DFT results

Compound	Space group	Functional	Proportion of the positive part of the thermal expansion coefficient α at room temperature cancelled by phonons with Grüneisen parameter γ < 0, from the r2SCAN functional [%]
CdSb2O6	P-31m	r²SCAN	0.00